## wurtzite aluminum nitride (P6₃mc), Y_Al-V_N associate, charge +2, spin 1/2, about Cs symmetry, nucleus: Al with 4 N at 1.82 to 2.22 Å, 3.82 Å from the atom with the most spin
r2SCAN on HSE06 geometries results
²⁷Al nuclear quadrupole coupling constant (NQCC): 22.2 MHz
Voronoi spin population of the atom: 0.046 electrons

## α-alumina, Rh_Al, charge -2, spin 1, about C3 symmetry, nucleus: Al with 6 O at 1.78 to 2.00 Å, 3.59 Å from the atom with the most spin, mean of 3 alike
r2SCAN on HSE06 geometries results
²⁷Al nuclear quadrupole coupling constant (NQCC): -6.27 MHz
Voronoi spin population of the atom: 0.002 electrons